α-cristobalite SiO2 (101) slab, NH2 coverage 4.9 nm⁻², etch step (*O)3SiF + HF(g) → (*O)2SiF2 + *OH (HF breaking the Si-O back bond, with a neighbouring group of the surface as the proton's relay), simulation cell of 1.63 nm² by HSE06-D3(BJ)//r²SCAN+rVV10 with a ωB97M-V cluster correction (remark: r2SCAN+rVV10 missed its lab check on barriers; the surface is metastable, as it has a lower form) -> activation barrier (from the adsorbed state) 1.26 eV, transition-state energy (relative to the separated reactants) 0.63 eV, reverse barrier 0.93 eV
H/3C-SiC(001)-2×1, reaction SiH2Cl2(g) + H* → SiH2Cl* + HCl(g) (exchange with a surface group; the two bonds swap partners) at a surface Si atom, A = 1.52 nm² per surface cell by RPBE//r²SCAN+rVV10 (remark: not checked against measurements) -> activation barrier (from the adsorbed state) 2.83 eV, transition-state energy (relative to the separated reactants) 3.04 eV, reverse barrier (from the adsorbed products) 1.78 eV, overall barrier (largest rise from any state to a later one, desorption included) 3.04 eV
initially adsorbate-free Cu(111) slab with Br added at an areal density of 13.7 nm⁻², recoil ejection of CuBr from the surface, outward kick normal to the surface on all of CuBr including shared ligands, 3 Cu-Br and 1 Br-Cu bonds to the surface, Cu 1.39 Å below the highest atom, A = 0.66 nm², T = 0 K by DFT-r2SCAN -> mean Bader charge of the Cu bonded to it (before the kick) 0.60 e
a-InGaZnO4 (6.9 OH/nm²), surface O atom (bonded to 2 Ga, and to Hf of the adsorbate; 1.4 Å below the adsorbate-free surface's top heavy atom) beside the adsorbed product of the step O-Hf(NEtMe)3* + H2O → O-Hf(NEtMe)2(OH)* + HNEtMe (earlier: Hf(NEtMe)4 binds at O-H and loses NEtMe as HNEtMe), adsorbate coverage of 0.86 per nm² by r²SCAN+rVV10 (remark: one small patch, and a learned potential made the glass; the surface is metastable, as it has a lower form; the product may have lower forms) -> shortest bond length O-Ga 1.79 Å, longest bond length O-Ga 1.86 Å, bond length O-Hf (to the adsorbate) 2.25 Å
Si(111):H with one H per top Si, etch step (*Si)GeBr3 + H(g) → *Si• + GeHBr3(g) (H• breaking the last Ge-Si back bond, from the Ge side), surface area of 1.15 nm² per cell by RPBE//r²SCAN+rVV10 (remark: r2SCAN+rVV10 missed its lab check on barriers; semilocal DFT tends to lower or remove radicals' barriers) -> activation barrier (from the adsorbed state) 0.29 eV, transition-state energy (relative to the separated reactants) 0.36 eV
wurtzite Zn0.67Mg0.33O with La on 4.17% of the cation sites and compensating vacancies on 2.08% of the cation sites, stress-free, one quasi-random Zn29Mg16La2O48 cell, single domain by DFT-r2SCAN (remark: the same calculation in r2SCAN+rVV10 missed its lab check) -> piezoelectric constant d33 17.1 pm/V, piezoelectric constant d31 -7.2 pm/V, piezoelectric constant d15 -10.0 pm/V, piezoelectric constant d33,f of a clamped film (along c) 9.27 pm/V
a-In–Ga–Zn–O with cation ratio In:Ga:Zn = 10:1:1, O atom (bonded to 4 In at 2.10 to 2.37 Å), sample 7, generated by quenching, no defect introduced by HSE06 on r²SCAN geometries (remark: such values missed their lab check; a learned potential made the glass) -> quadrupole coupling C_Q of ¹⁷O 2.11 MHz
Si0.5Ge0.5(100)-(2×1), with one H on each dimer atom, then modified (added O: 6.5 per nm²), recoil ejection of O from the surface, kick along the outward normal to the O atom, which has 1 O-Ge and 1 O-Si bonds to the surface and lies 1.23 Å below the highest atom, 1.22 nm² cell at 0 K, one trajectory after a recoil of 11.4 eV by r²SCAN molecular dynamics -> rise of the O (at 4.67 fs) 0.54 Å, rise of the O (at 9.81 fs) 1.07 Å, rise of the O (at 14.9 fs) 1.51 Å, rise of the O (at 22.41 fs) 2.03 Å, rise of the O (at 31.24 fs) 2.51 Å, rise of the O (at 44.22 fs) 3.01 Å